First-principles data

crystal & theory & remark & barrier height from the separately adsorbed reactants [eV] \\
\hline
step from cyclo[C(C(CH$_{2}$)(CH$_{3}$))CHCHC(CH$_{3}$)CHCH]* and O* (initial state) to cyclo[C(C(CH)(CH$_{3}$))CHCHC(CH$_{3}$)CHCH]* and OH* (final state) on the Ru(10$\bar{1}$1) facet & optB88-vdW//rev-vdW-DF2 & the same calculation in rev-vdW-DF2 missed its lab check & 1.42 \\
CHCH(O)CHC + O → CCHCH(C)O + OH reaction with all species adsorbed on Ir(111) & r²SCAN+rVV10//rev-vdW-DF2 & the same calculation in rev-vdW-DF2 missed its lab check; a much lower path may exist & 1.68 \\